Simulation summary

| formula | symmetry | theory | bulk modulus [GPa] |
|---|---|---|---|
| trigonal ordered Ba$_{0.5}$Ca$_{0.5}$AgZn | P$\bar{3}$m1, trigonal | HSE06 | 34 |
| hexagonal AgCuAl$_{2}$O$_{4}$ | P$\bar{6}$m2, hexagonal | LDA+U | 188 |
| LaYMn2Ru2P4 | C222 | PBEsol | 146 |
| Rb2AuBr | R-3m | PBEsol | 12 |